First-principles data

(111) face of bare nickel, ordered monolayer of the alkyne C14H26 (R-C≡CH → RCC* + ½ H2, R = dodecyl), 2-molecule cell, 5.5 molecules/nm² | r2SCAN+rVV10 on rev-vdW-DF2 geometries (remark: not checked against measurements; uncertain by about 0.2 μB) | adsorbate-induced shift in the spin moment of the FM slab: -1.1 μB per molecule
bare Co(0001), ordered monolayer of the carboxylic acid C13H23F3O2 (R-COOH → RCOO* + ½ H2, R = 12,12,12-trifluorododecyl), 3.81 molecules per nm², 1 per cell | rev-vdW-DF2 (remark: not checked against measurements; uncertain by about 0.2 μB) | adsorbate-induced shift in the spin moment of the FM slab: -0.1 μB per molecule